DFT (PBEsol) run on Al5Cd (Pmma, no. 51), in the Al5Zn lattice finished: computed bandgap energy = 0.00 eV
DFT (PBEsol) run on Ni5CuAl4 (P4/mmm) finished: computed bandgap energy = 0.00 eV
DFT (PBEsol) run on UV2 (Fd-3m, no. 227), +1.5% strain applied along the [001] axis finished: computed bandgap energy = 0.00 eV
MGGAC run on BaHOBr (P63mc, no. 186) finished: computed bandgap energy = 5.77 eV
DFT (LDA) run on HfIrSi (P-62m, no. 189), in the TiIrSi lattice finished: computed bandgap energy = 0.00 eV; vs experiment: unstrained HfIrSi (C37 (Co2Si type), Pnma): band gap = 0 eV (a metal, no gap)
hybrid DFT (HSE06) run on La2YScO6 (P21/c, no. 14), +0.8% (001) biaxial strain finished: computed bandgap energy = 6.10 eV
DFT (PBEsol) run on CuBa2Fe2N3 (C2/c) finished: computed bandgap energy = 0.00 eV
DD-r²SCANH run on C6H6N4O2 (P-1, no. 2), 6 GPa finished: computed bandgap energy = 5.07 eV
HLE17 run on ordered Cd0.25Mg0.75Se (Pmm2, no. 25) finished: computed bandgap energy = 2.88 eV
HSE06@PBE run on BaSe2Mo2O11 (Cmc21, no. 36), +0.75% (010) biaxial strain finished: computed bandgap energy = 4.22 eV
hybrid DFT (HSE06) run on U2Hf (P6/mmm, no. 191) finished: computed bandgap energy = 0.00 eV
TM run on MgCo2AsP (Cm, no. 8) finished: computed bandgap energy = 0.00 eV